DFT results

| crystal | symmetry | system | theory | average DOS within approximately ±0.2 eV of the Fermi level [states/eV per atom] | ΔE vs. the undeformed cell [meV per atom] | mean in-plane stress σ_∥ (positive = tensile) [GPa] |
|---|---|---|---|---|---|---|
| Cu2ZnSnSeTe3 | Cm | +3% biaxial strain parallel to (001) | PBEsol | 0.100 | 8.785 | 1.707 |